1. In4PAs3 (Pmm2, No. 25), +2.4% biaxial strain in the (001) plane: PBE lowest optical phonon at the zone centre (negative if imaginary) 49.88 cm⁻¹
2. W3Ni2Al4 (C222, No. 21), at 2.5 GPa: PBE density of states within about 0.2 eV of the Fermi level 0.727 states/eV per atom
3. C16 Zr2Rh: PBEsol density of states within about 0.2 eV of the Fermi level 1.363 states/eV per atom
4. InAlSb2 (R3m, No. 160), -3% uniaxial strain along [0001]: HSE06@PBE calculated band gap 0.82 eV
5. niobium diselenide (NbSe2) (P6_3/mmc, No. 194), on the lattice of NbS2: PBE+D3(BJ) mean distance to the nearest neighbour 2.548 Å, mean distance from the Se site to its 3 nearest neighbours 2.548 Å
6. In2TeSe (P-6m2, No. 187), +4.5% biaxial strain in the (0001) plane: r2SCAN+D3(BJ) strain normal to the (0001) plane -3.419 %
7. AgAu4Al (P-6m2, No. 187): PBE energy of formation -0.14 eV per atom
8. Zn3Ga2O6 (R3m, No. 160), +2% biaxial strain in the (0001) plane: MACE-MPA-0 (machine-learned potential) volume 11.9 Å³ per atom
9. In4GaAlP6 (Cm), +2.25% shear strain between [001] and [010]: r2SCAN+D3(BJ) calculated band gap 1.44 eV
10. demicheleite-(Cl) (bismuth sulfochloride), +2% uniaxial strain along [010]: PBE+D3(BJ) longest distance from S to its first shell of neighbours 2.728 Å, mean transverse strain -0.767 %
11. GdLaAg4Sn4 (P4mm, No. 99), +1% biaxial strain in the (110) plane: SevenNet-0 (machine-learned potential) volume 24.9 Å³ per atom
12. ScInN2 (R-3m, No. 166): PET-OMAD-S (machine-learned potential) lowest optical phonon at the zone centre (negative if imaginary) 145.9 cm⁻¹
13. Ca2ZrSnO6 (P4/mmm, No. 123): HSE06@PBE calculated band gap 5.45 eV
14. Al3As2Sb (I-4m2, No. 119), +2% biaxial strain in the (001) plane: PBEsol calculated smallest direct gap 0.942 eV
15. Zr2TiGeO8 (Cm, No. 8), -1.2% biaxial strain in the (010) plane: PBEsol (remark: doubtful) hole mass (harmonic mean over directions) 4.216 m_e
16. Sc4Al3N7 (Immm, No. 71), +2.4% biaxial strain in the (001) plane, other dimensions held: PBEsol calculated band gap 0.50 eV